Simulation summary

r²SCAN run on silicon carbide (P63mc, #186), wurtzite, (0001)[1-100] shear, all other stress components relaxed finished: minimum acoustic wave modulus ρv_min² (28% shear strain) = 55.6 GPa